compound  case  method  remark  result
Pd segregated at the Σ9 (221)[1-10] symmetric tilt grain boundary in bcc Mo  one segregated atom for every 0.89 nm² of boundary  RPBE  only its sign in r2SCAN was checked against measurements  Rice-Wang ΔW_sep per solute, most favorable free-surface site on either side of the fracture (< 0 embrittling) -0.65 eV
Sc at the coincidence interface of Mo(110) with TiN(001)  one solute atom per 0.84 nm², matched at 12:10 surface cells, rotated by 26.2°, TiN strained by -1.9% and -4.1%  RPBE  the same calculation in r2SCAN missed its lab check; an idealized interface, with no sites tried inside the TiN; the fracture surfaces are metastable  solute-induced change in the work of separation per solute atom in the Rice-Wang model, solute on the Mo side after fracture (negative = embrittling) -0.59 eV
Ag_Ir at the Σ3 (111)[1-10] STGB in CsCl-type IrAl  one segregated atom for every 0.62 nm² of boundary  r2SCAN  not checked against measurements; the fracture surfaces are metastable; the host has moments that may be an artifact  Rice-Wang ΔW_sep per solute, most favorable free-surface site on either side of the fracture (< 0 embrittling) -2.12 eV; change in ideal work of separation per area, solute in its most stable free-surface site on either side -0.55 J/m²; energy to transfer the solute from a substitutional site in bulk IrAl to its most stable site on either fracture surface -3.06 eV
B substituting for Si at the metastable form of the coincidence interface of Si-terminated NiSi2(111) with N-terminated TiN(111)  one solute atom per 0.88 nm², with TiN strained -2.8% and -2.8% to fit a 7:12 surface-cell match at 10.9° rotation  RPBE  the same calculation in r2SCAN missed its lab check; an idealized interface, with no sites tried inside the TiN; the clean interface may be only metastable; the fracture surfaces are metastable; the conductor would break within itself first  change in ideal work of separation per segregant atom, Rice-Wang thermodynamic model, segregant on the TiN fracture surface (negative if embrittling) -1.05 eV
Si on the Ni site at the metastable NiAl(110)‖N-terminated wurtzite AlN(000-1) coincidence interface  one solute atom per 0.93 nm², with AlN strained 3.7% and -2.7% to fit a 8:11 surface-cell match at 12.4° rotation  RPBE  the same calculation in r2SCAN missed its lab check; an idealized interface, with no sites tried inside the AlN; the clean interface may be only metastable; the conductor would break within itself first; the fracture surfaces are metastable  change in ideal work of separation per segregant atom, Rice-Wang thermodynamic model, segregant on the NiAl fracture surface (negative if embrittling) -0.52 eV
Cu (fcc) sigma-7 (321)[-111] symmetric tilt grain boundary with Bi solute  one segregated atom for every 0.96 nm² of boundary  PBEsol  only its sign in r2SCAN was checked against measurements  change in ideal work of separation per segregant atom, Rice-Wang thermodynamic model, segregant remaining at its as-fractured site (negative if embrittling) -1.26 eV
Ar at the (10-12)[1-210] symmetric tilt grain boundary in hcp Ru  one solute atom per 0.69 nm²  PBEsol  only its sign in r2SCAN was checked against measurements  change in ideal work of separation per segregant atom, Rice-Wang thermodynamic model, segregant remaining at its as-fractured site (negative if embrittling) -5.04 eV
Re at the Σ5 (310)[001] symmetric tilt grain boundary in bcc W  one solute atom per 0.79 nm²  PBEsol  only its sign in r2SCAN was checked against measurements  Rice-Wang ΔW_sep per solute, most favorable free-surface site on either side of the fracture (< 0 embrittling) 0.11 eV
Cl substituting for Al at the (211) twin boundary in θ-CuAl2  one solute atom per 0.74 nm²  RPBE  not checked against measurements  change in ideal work of separation per segregant atom, Rice-Wang thermodynamic model, segregant remaining at its as-fractured site (negative if embrittling) -2.30 eV
Ge substituting for Rh at the Σ5 (310)[001] symmetric tilt grain boundary in RhAl with the CsCl structure  one segregated atom for every 0.84 nm² of boundary  r2SCAN  not checked against measurements  Rice-Wang ΔW_sep per solute, most favorable free-surface site on either side of the fracture (< 0 embrittling) -2.37 eV; change in ideal work of separation per area, solute in its most stable free-surface site on either side -0.45 J/m²; energy to transfer the solute from a substitutional site in bulk RhAl to its most stable site on either fracture surface -4.61 eV
interfacial Nb in the Rh(111)/Ti-TiN(111) coincidence interface (Ti-terminated TiN)  one solute atom per 1.00 nm², with TiN strained -0.4% and -0.4% to fit a 16:13 surface-cell match at 13.9° rotation  RPBE  the same calculation in r2SCAN missed its lab check; an idealized interface, with no sites tried inside the TiN; the conductor would break within itself first  solute-induced change in the work of separation per solute atom in the Rice-Wang model, solute on the Rh side after fracture (negative = embrittling) -0.43 eV
C replacing Si at the bcc Ta(110)/C54 TiSi2(001) coincidence interface  1.18 nm² of interface per impurity atom, 6:15 surface cell coincidence, in-plane misorientation 10.7°, Ta slab strained by 1.6% and 0.2%, a axis shortest and c axis longest  r2SCAN  this method missed its lab check; an idealized interface, with no sites tried inside the Ta; a lower, rearranged form isn't counted; the conductor would break within itself first  change in ideal work of separation per segregant atom, Rice-Wang thermodynamic model, segregant on the TiSi2 fracture surface (negative if embrittling) -0.75 eV; ΔW_sep (solute on the TiSi2 fracture surface) -0.10 J/m²